Mo3Re2C (P4132) by r²SCAN → density 13.59 g/cm³, energy above competing phases 82 meV/atom, cohesive energy 6.59 eV/atom, states at Fermi level 0.80 per eV per atom
Y7MgZr8N16 (P-1) by r²SCAN → net moment 0.00 μB/atom
η6-Cu5Sn4, (1 0 1)-oriented surface by r²SCAN → surface energy 0.88 J/m2
rhombohedral ThZrC2 (R-3m), without spin polarization by r²SCAN → volume 16.1 Å³/atom
monoclinic LiCaBr3 (P2_1/m) by r2SCAN+rVV10 → net moment 0.00 μB/atom
orthorhombic InAsTe3 (Cmc2_1) by HSE06 → calculated band gap 0.64 eV
orthorhombic ScFeAl (Amm2) by r²SCAN (remark: 35% if the elements aren't told apart) → share of the equilibrium shape on its main form of face 25 %
trigonal Ca5Ta4O15 (P-3c1) by HSE06 → calculated least direct gap 5.32 eV, calculated band gap with spin-orbit coupling 5.19 eV
rhombohedral ordered W0.875Mo0.125 (R-3m) by r²SCAN → energy of formation 0.00 eV/atom
monoclinic Cu8Ge7SiO8N8 (Cm) by r2SCANh → calculated band gap 2.18 eV
monoclinic Bi24TiSb7Te48 (Cm) by r2SCAN+rVV10 → shear modulus 7 GPa, Young's modulus 20 GPa
monoclinic Ca2PdAl3 (Cm), (0 0 1)-oriented surface by r²SCAN → surface energy 0.81 J/m2
hexagonal PrPdSnH2 (P6_3/mmc) by r²SCAN → energy of formation -0.67 eV/atom
Hg3ZnS4 (P-43m), interstitial Zn by the study of a defect (r2SCAN+rVV10, against HSE06's band edges) → defect's formation energy in mid-gap, under the growth that favours it 0.58 eV, interstitial's formation energy in mid-gap, from its element -0.88 eV
orthorhombic Ta2V3Si3 (Ibam) by r²SCAN → density 8.83 g/cm³, energy above competing phases 47 meV/atom, cohesive energy 6.10 eV/atom, states at Fermi level 0.52 per eV per atom
orthorhombic CsNdCdTe3 (Cmcm), (1 3 0)-oriented surface by r2SCAN+rVV10 → surface energy 0.37 J/m2